Simulation summary

## MoS2Te6W3 (No. 6), (001) plane strained biaxially by +2%
PBE+D3(BJ) results
mean density of states in a window of roughly ±0.4 eV centred on EF: 0.332 states/eV per atom
ΔE vs. the undeformed cell: 8.860 meV/atom
average in-plane stress (tensile positive): 3.129 GPa

## CoCuNiRh (No. 5)
DFT-PBEsol results
mean density of states in a window of roughly ±0.4 eV centred on EF: 1.324 states/eV per atom
spin polarisation of the electronic states near the Fermi level: -47.47 %
largest atomic spin magnetic moment: 1.866 μB

## WGa2 (P63/mmc)
DFT-PBEsol results
mean density of states in a window of roughly ±0.4 eV centred on EF: 0.639 states/eV per atom

## Ga4PbTe7 (No. 164)
PBE+D3 results
mean density of states in a window of roughly ±0.4 eV centred on EF: 0.402 states/eV per atom

## aluminum (No. 166)
SCAN results
mean density of states in a window of roughly ±0.4 eV centred on EF: 0.200 states/eV per atom

## HfSi8Ti3 (No. 38)
DFT-r2SCAN results
mean density of states in a window of roughly ±0.4 eV centred on EF: 0.254 states/eV per atom

## Mo2SeTe7W2 (No. 6), (001) plane strained biaxially by +2%
rev-vdW-DF2 results
mean density of states in a window of roughly ±0.4 eV centred on EF: 0.334 states/eV per atom

## CoGeNi2Si2 (No. 6), (001) plane strained biaxially by -1.5%
DFT-PBEsol results
mean density of states in a window of roughly ±0.4 eV centred on EF: 0.280 states/eV per atom
ΔE vs. the undeformed cell: 3.513 meV/atom
average in-plane stress (tensile positive): -3.134 GPa

## MoN2Nb (No. 156), with the lattice vectors of HfMoN2
DFT (LDA) results
mean density of states in a window of roughly ±0.4 eV centred on EF: 0.418 states/eV per atom

## Al7Nb3Ru2 (No. 69), -1.5% biaxial strain parallel to (100), zero out-of-plane strain
DFT-PBEsol results
mean density of states in a window of roughly ±0.4 eV centred on EF: 0.675 states/eV per atom
ΔE vs. the undeformed cell: 8.785 meV/atom
average in-plane stress (tensile positive): -6.010 GPa

## TaNbN2 (Amm2)
DFT-PBE results
mean density of states in a window of roughly ±0.4 eV centred on EF: 0.185 states/eV per atom

## AlSi2Ti3 (No. 194)
DFT-PBE results
mean density of states in a window of roughly ±0.4 eV centred on EF: 0.605 states/eV per atom

## MoN2W (No. 9)
DFT-PBE results
mean density of states in a window of roughly ±0.4 eV centred on EF: 0.392 states/eV per atom

## Cu2O4Si (No. 141), uniaxially strained by +1.5% along [001], zero transverse strain
DFT-PBEsol results
remark: doubtful
mean density of states in a window of roughly ±0.4 eV centred on EF: 0.277 states/eV per atom
σ_uniaxial (tensile > 0): 0.478 GPa

## V13Cu3 (P4/mmm)
SCAN results
mean density of states in a window of roughly ±0.4 eV centred on EF: 1.171 states/eV per atom

## CN5Ti6 (No. 10)
DFT (LDA) results
mean density of states in a window of roughly ±0.4 eV centred on EF: 0.393 states/eV per atom